First-principles data

According to PBEsol, the band of the C-H stretch of CH2 bonded to C and N (the higher in wavenumber of 2 such; one mode per cell) at the reacting site after the step O-H* + SiMe3(NEt2) → O-SiMe2(NEt2)* + CH4 on α-cristobalite SiO2(101) with 4.9 single silanols per nm² (1.6 nm² cell) (remark: not checked against measurements; the product may have lower forms; rough, from few k-points) has an absolute IR intensity A per cell (E ∥ surface, both directions summed) of 11 km/mol.